DFT results

Compound	Space group	System	Theory	Remark	Result
tetragonal tantalum arsenide	I4_1md	+0.8% (001) biaxial strain	PBEsol	-	E_strain 1.919 meV per atom; average in-plane stress (σxx + σyy)/2 (tensile > 0) 2.538 GPa
rhombohedral Ta1 W3	R-3m	-	EAM (force field)	doubtful: it relaxed to a cell whose proportions differ from the given one's by over 8%; without LO-TO splitting	highest optical phonon frequency at Γ 170 cm-1